1. Bi1 Br1 Cd1 O2 [Cmcm]: G0W0 from r2SCAN (with r2SCAN's spin-orbit coupling added) calculated E$_g$^dir (G0W0+SOC) 3.12 eV, calculated difference between the direct and fundamental band gaps (G0W0+SOC) 0.00 eV
2. S1 Se2 [C2]: G0W0 from r2SCAN (with r2SCAN's spin-orbit coupling added) calculated E$_g$^dir (G0W0+SOC) 2.37 eV, calculated difference between the direct and fundamental band gaps (G0W0+SOC) 0.13 eV
3. Ba1 O6 Ta2 [P4/mmm]: G0W0 from r2SCAN (with r2SCAN's spin-orbit coupling added) calculated E$_g$^dir (G0W0+SOC) 4.20 eV, calculated difference between the direct and fundamental band gaps (G0W0+SOC) 0.35 eV
4. Bi1 Ca1 I1 O2 [P2$_1$/m]: G0W0 from r2SCAN (with r2SCAN's spin-orbit coupling added) calculated E$_g$^dir (G0W0+SOC) 4.67 eV, calculated difference between the direct and fundamental band gaps (G0W0+SOC) 0.43 eV
5. BaPb2Cl6 [P31c]: G0W0 from r2SCAN (with r2SCAN's spin-orbit coupling added) calculated E$_g$^dir (G0W0+SOC) 4.73 eV, calculated difference between the direct and fundamental band gaps (G0W0+SOC) 0.03 eV
6. Be2 C1 Lu1 N1 [P3m1]: G0W0 from r2SCAN (with r2SCAN's spin-orbit coupling added) calculated E$_g$^dir (G0W0+SOC) 2.45 eV, calculated difference between the direct and fundamental band gaps (G0W0+SOC) 0.98 eV
7. Sr2PbF6 [P-3m1]: G0W0 from r2SCAN (with r2SCAN's spin-orbit coupling added) calculated E$_g$^dir (G0W0+SOC) 7.69 eV, calculated difference between the direct and fundamental band gaps (G0W0+SOC) 0.36 eV
8. Rb2SnSb2 [Ibam]: G0W0 from r2SCAN (with r2SCAN's spin-orbit coupling added) calculated E$_g$^dir (G0W0+SOC) 1.58 eV, calculated difference between the direct and fundamental band gaps (G0W0+SOC) 0.10 eV
9. Ba1 F3 H1 [P2$_1$/m]: G0W0 from r2SCAN (with r2SCAN's spin-orbit coupling added) calculated E$_g$^dir (G0W0+SOC) 11.57 eV, calculated difference between the direct and fundamental band gaps (G0W0+SOC) 0.05 eV
10. Ba1 Be1 O6 Si2 [P1]: G0W0 from r2SCAN (with r2SCAN's spin-orbit coupling added) calculated E$_g$^dir (G0W0+SOC) 8.92 eV, calculated difference between the direct and fundamental band gaps (G0W0+SOC) 0.23 eV
11. Li4 O8 Pd1 Pt2 [C2/m]: G0W0 from r2SCAN (with r2SCAN's spin-orbit coupling added) calculated E$_g$^dir (G0W0+SOC) 2.12 eV, calculated difference between the direct and fundamental band gaps (G0W0+SOC) 0.00 eV
12. Bi1 F4 Tl1 [R-3m]: G0W0 from r2SCAN (with r2SCAN's spin-orbit coupling added) calculated E$_g$^dir (G0W0+SOC) 5.94 eV, calculated difference between the direct and fundamental band gaps (G0W0+SOC) 0.02 eV
13. B3 H1 O5 [P2$_1$/c]: G0W0 from r2SCAN calculated E$_g$^dir (G0W0+SOC) 10.51 eV, calculated difference between the direct and fundamental band gaps (G0W0+SOC) 0.00 eV
14. Au1 F4 K1 [I4/mcm]: G0W0 from r2SCAN (with r2SCAN's spin-orbit coupling added) calculated E$_g$^dir (G0W0+SOC) 6.83 eV, calculated difference between the direct and fundamental band gaps (G0W0+SOC) 0.00 eV
15. F6 Hg2 O1 Zn2 [Fd-3m]: G0W0 from r2SCAN (with r2SCAN's spin-orbit coupling added) calculated E$_g$^dir (G0W0+SOC) 3.13 eV, calculated difference between the direct and fundamental band gaps (G0W0+SOC) 0.00 eV
16. irarsite (IrAsS) [P2$_1$3]: G0W0 from r2SCAN (with r2SCAN's spin-orbit coupling added) calculated E$_g$^dir (G0W0+SOC) 2.68 eV, calculated difference between the direct and fundamental band gaps (G0W0+SOC) 0.56 eV
17. As2 Bi1 I3 Te3 [C2/m]: G0W0 from r2SCAN (with r2SCAN's spin-orbit coupling added) calculated E$_g$^dir (G0W0+SOC) 1.28 eV, calculated difference between the direct and fundamental band gaps (G0W0+SOC) 0.20 eV
18. Al1 Li1 S4 Zn2 [Pmn2$_1$]: G0W0 from r2SCAN (with r2SCAN's spin-orbit coupling added) calculated E$_g$^dir (G0W0+SOC) 4.75 eV, calculated difference between the direct and fundamental band gaps (G0W0+SOC) 0.00 eV
19. B12 H12 I1 K3 [R-3m]: G0W0 from r2SCAN (with r2SCAN's spin-orbit coupling added) calculated E$_g$^dir (G0W0+SOC) 7.27 eV, calculated difference between the direct and fundamental band gaps (G0W0+SOC) 0.04 eV
20. Cs1 F2 Rb1 [P4/mmm]: G0W0 from r2SCAN (with r2SCAN's spin-orbit coupling added) calculated E$_g$^dir (G0W0+SOC) 10.28 eV, calculated difference between the direct and fundamental band gaps (G0W0+SOC) 0.00 eV
21. Br1 Cl1 Pd1 [P2$_1$/c]: G0W0 from r2SCAN (with r2SCAN's spin-orbit coupling added) calculated E$_g$^dir (G0W0+SOC) 1.86 eV, calculated difference between the direct and fundamental band gaps (G0W0+SOC) 0.03 eV
22. TlWF7 [P3]: G0W0 from r2SCAN (with r2SCAN's spin-orbit coupling added) calculated E$_g$^dir (G0W0+SOC) 7.07 eV, calculated difference between the direct and fundamental band gaps (G0W0+SOC) 0.04 eV
23. Cs1 Lu1 Mg1 O3 [Cmcm]: G0W0 from r2SCAN (with r2SCAN's spin-orbit coupling added) calculated E$_g$^dir (G0W0+SOC) 5.82 eV, calculated difference between the direct and fundamental band gaps (G0W0+SOC) 0.00 eV
24. NaLuHf2O6 [R3]: G0W0 from r2SCAN (with r2SCAN's spin-orbit coupling added) calculated E$_g$^dir (G0W0+SOC) 6.91 eV, calculated difference between the direct and fundamental band gaps (G0W0+SOC) 0.02 eV